Simulation summary

crystal; space group; system; theory; ionization potential [eV]
WBaO4(001) surface; P21/m, monoclinic; 7.3-Å-thick slab; DFT-PBEsol; 6.55
CsIF(110) surface; I4/mmm, tetragonal; 9.3-Å-thick slab; HSE12; 6.17
Zn2CdTe3(100) surface; Cmc21, orthorhombic; 6.6-Å-thick slab; hybrid DFT (HSE06); 6.10
CaOCl; -; neutral O vacancy in a sheet, 24-atom cell; MS0; 7.68
CuC4N2H4Cl2; -; Hg substituting for Cu in a sheet, 1 in 4; DFT (r2SCAN); 5.95
Tl2ZrF6; P-3m1; (10-10) surface, 21.0 Å film; DFT-PBEsol; 7.20
Na3SmBr6; R-3; (11-20) surface, 3.7 Å film; MS-B86bl; 6.39
SiSe; Cmc21, orthorhombic; nanosheet, N = 2 layers; r2SCAN+D3(BJ); 4.92
OsFrF6(11-20) surface; R-3, rhombohedral; 8.1-Å-thick slab; r2SCAN+D3(BJ)-ATM; 7.28
ZrHfO4(110) surface; I41/amd, tetragonal; 5.3-Å-thick slab; hybrid DFT (HSE06); 5.07
GaIn4AsSb4(100) surface; Imm2, orthorhombic; 9.0-Å-thick slab; BEEF-vdW; 4.77
Ga3NAsSb; Cm; (010) surface, 7.6 Å film; MGGAC; 5.51